Calculated properties

dissociation of adsorbed MoO₂F₂ into adsorbed MoOF₂ and O on Mo(321)
functional: harmonic transition-state theory on rev-vdW-DF2
remark: this method missed its lab check on barriers; it probably has a faster way to split
decadic logarithm of the forward rate coefficient in s⁻¹ at 200 °C: 8.9
decadic logarithm of the forward rate coefficient in s⁻¹ at 300 °C: 9.7
decadic logarithm of the forward rate coefficient in s⁻¹ at 400 °C: 10.2
lg(k_rev/s⁻¹) at 300 °C, site-normalised, unit coverages: 6.8
log10 of the fraction of gas-phase collisions with the surface that lead to reaction at 300 °C: 0.0

gas-phase reaction ZnH(NHtBu) → ZnH + NHtBu
functional: a collision-limit estimate on CCSD(T)//PBE0-D3(BJ)
remark: not checked against measurements
log10 k∞ (s⁻¹), upper bound, 200 °C: -20.7
log10 k∞ (s⁻¹), upper bound, 300 °C: -14.0
log10 k∞ (s⁻¹), upper bound, 400 °C: -9.2